First-principles data

| Formula | Symmetry | Method | Remark | Formation energy [eV per atom] |
|---|---|---|---|---|
| InGaS2 | P4/mmm, #123 | DFT (PBEsol) | - | -0.50 |
| AlGaP2 | P-4m2 | PET-OMAD-S+D3(BJ) (machine-learned potential) | - | -0.44 |
| Y2ScAlN4 | R3m, #160 | DFT (PBE) | doubtful: it includes the strain energy of another functional's geometry | -1.50 |
| Pd3Cu3Sb2 | Pmm2, #25 | PET-OMat-S (machine-learned potential) | - | -0.20 |
| TaAs2 | I4/mmm, #139 | MACE-MPA-0 (machine-learned potential) | - | -0.24 |
| RuFe3Pb4 | R3, #146 | DFT (PBE) | - | 0.52 |
| Ge7Si3 | R3m, #160 | DFT (PBE) | - | 0.02 |
| AuSbPBr | P3m1, #156 | PBE+D3(BJ) | - | 0.04 |